With DFT (LDA), we obtain for MgSc$_2$Ti [P4/mmm] a mean atomic volume of 20.4 Å³/atom. With DFT-r2SCAN, we obtain for NbRu$_2$Ta$_2$W [Cmmm] (uniaxial strain ε = +1.5% along [001]) a mean atomic volume of 16.2 Å³/atom. Calculations on Ba$_4$ISbTe$_2$ [I4/mmm] with DFT-HSE06 yield a mean atomic volume of 44.5 Å³/atom. Calculations on MgO$_3$Zr [R$\bar{3}$] with rigid-ion Morse (force field) yield a mean atomic volume of 12.0 Å³/atom. With PET-OMat-S+D3(BJ) (machine-learned potential), we obtain for Br$_6$InRh [C2] a mean atomic volume of 28.8 Å³/atom. Calculations on Sc3AuGa2 [P4/mmm] with DFT-PBEsol yield a mean atomic volume of 18.5 Å³/atom. Calculations on CuPd$_2$Zn [P$\bar{1}$] with DFT-PBEsol yield a mean atomic volume of 13.5 Å³/atom. Calculations on FH$_4$Li$_5$ [C2/m] with DFT-r2SCAN yield a mean atomic volume of 8.1 Å³/atom.